Calculated properties

PBEsol run on rock-salt indium nitride finished: longitudinal acoustic velocity (polycrystalline average) = 6.099 km s⁻¹, transverse wave speed c_T in a polycrystalline solid = 3.495 km s⁻¹, Debye temperature from elastic constants = 498.2 K; vs lab value: InN (P63mc): Debye temperature = 660 K (calorimetric, fit over narrow temperature range, heat capacity Debye fit)
PBE run on InTi3N4 (space group Pm-3m) finished: longitudinal acoustic velocity (polycrystalline average) = 8.254 km s⁻¹, transverse wave speed c_T in a polycrystalline solid = 4.733 km s⁻¹, Debye temperature from elastic constants = 714.5 K
PBE+D3(BJ) run on rock-salt AlP (space group Fm-3m) finished: longitudinal acoustic velocity (polycrystalline average) = 7.756 km s⁻¹, transverse wave speed c_T in a polycrystalline solid = 4.274 km s⁻¹, Debye temperature from elastic constants = 566.1 K; vs lab value: AlP (F-43m): Debye temperature = 687 K (300 K)
MACE-MPA-0 (machine-learned potential) run on PbBa3O (space group Pm-3m), cell parameters taken from Sr3PbO finished: longitudinal acoustic velocity (polycrystalline average) = 4.133 km s⁻¹, transverse wave speed c_T in a polycrystalline solid = 2.270 km s⁻¹, Debye temperature from elastic constants = 248.2 K